Computed values

BaLi2Si (100) (space group Pmmn), 4.7 Å film by PW91 → CBM depth below vacuum 1.3 eV
As8Pd3Pt (space group R-3) by DFT-PBEsol → electronic density of states near the Fermi level (within about 0.4 eV) 0.189 states/eV per atom, mixing energy relative to PtAs2 and PdAs2 in the Pa-3 structure 0.769 meV per atom
hcp K (0001), 15.6 Å film by DFT-PBE (remark: doubtful) → mean nearest-neighbour distance 4.673 Å, minimum atomic pair distance r_min 4.673 Å
La2PdCuSb4 (space group P-4m2), neutral Sb-on-Cu antisite, 32-atom cell, from the pure elements by PET-OMAD-S (machine-learned potential) → E_f 1.0 eV
NbSSe (space group P-6m2), point defect V_{Nb}^{0} (next to 6 S), 24-atom cell by PBE+D3(BJ) → electronic density of states near the Fermi level (within about 0.4 eV) 0.624 states/eV per atom
rock-salt TiN (space group Fm-3m), (001) surface, 6.4 Å film by rev-vdW-DF2 → work function φ 3.3 eV; vs experimental value: TiN (Fm-3m): work function = 4.7 eV
WC-type NNb (11-20) (space group P-6m2), 11.8 Å film by DFT (LDA) (remark: doubtful: it includes the strain energy of another functional's geometry) → surface energy per unit area 3.5 J/m^2
ordered PbS0.4Se0.6 (space group C2/m), point defect V_{S}^{0}, 30-atom cell, from the pure elements by DFT-r2SCAN (remark: doubtful) → E_f 2.3 eV
Ag3CdSnZn3 (space group Pmm2) by DFT-PBEsol → electronic density of states near the Fermi level (within about 0.4 eV) 0.301 states/eV per atom
ordered Ge0.5Si0.5O2 (001) (space group P-421m), 5.6 Å film by revPBE → CBM depth below vacuum 5.0 eV
monoclinic InSe by HSE06@PBE → calculated direct gap E_g,dir 1.574 eV; vs experimental value: InSe (layered): smallest direct gap = 1.42 eV (optical)
MoSSe (space group P-3m1), two-dimensional (2D) nanosheet, 3 layers by HSE06@PBE → calculated direct gap E_g,dir 2.236 eV
double perovskite Ba2MoO6Zn, point defect N_{O}, 1 in 24 by DFT-PBE → max. atomic spin moment m_s 0.268 μB
ClCu2N2Sc (space group P-6m2) by PET-MAD-S 1.6 (machine-learned potential) → V/N 13 Å³/atom
Pd2Zn (space group Pnma), point defect Zn_{Pd}^{0} (site 1 of 2), 24-atom cell, Pd-rich by DFT-PBEsol (remark: doubtful: it includes the strain energy of another functional's geometry) → E_f 1.5 eV
BiSbTe3 (space group Cm), two-dimensional (2D) nanosheet, 2 layers by HSE06@PBE → calculated band gap E_g 0.7 eV